DFT results

Within DFT (r2SCAN), Zr3RhAl3Si2 [P-62m] is found to have a states at the Fermi level per eV per atom of its element (Zr 4d) of 1.18, a states at the Fermi level per eV per atom of its element (Rh 4d) of 0.38, a states at the Fermi level per eV per atom of its element (Al 3p) of 0.18 and a states at the Fermi level per eV per atom of its element (Si 3p) of 0.13.
AlAu$_{3}$Ti [Pm-3m] was studied in DFT (r2SCAN), where its volume equals 17.0 Å³/atom.
Within r2SCAN+rVV10 shifted to the HSE06 gap, C$_{16}$H$_{18}$CuO$_{10}$ [P-1] is found to have an onset of direct absorption at 1 per μm of 4.58 eV, a computed onset above band gap of 0.69 eV, an onset of direct absorption at 10 per μm of 4.78 eV, a direct absorption at 589 nm of 0.00 per μm and an efficiency of an ideal solar cell 0.5 μm thick by direct absorption of 0.0 %.
Within r2SCAN+U, AcO$_{4}$SrV [I4mm] is found to have a sizes of spin moments (with spin-orbit coupling, V) of 1.45 μB.
MgCrSi2O6 [C2/c] was studied in hybrid DFT (HSE06), where its computed least direct gap equals 3.16 eV.
Al$_{12}$Mg$_{16}$Y [R3m] was studied in DFT (r2SCAN), where its field gradient Vzz (Y) equals -0.69 ×10²¹ V/m² and its field gradient's asymmetry (Y) equals 0.00.
Within DFT (r2SCAN), Cu3Ag [P4/nmm] is found to have a resistivity times mean free path along worst axis of 8.60 ×10⁻¹⁶ Ω m².
FPRuSr [P4/nmm] was studied in DFT (r2SCAN), where its reflectance (450 nm) equals 37 %, its reflectance (550 nm) equals 42 %, its reflectance (633 nm) equals 41 % and its reflectance (650 nm) equals 40 %.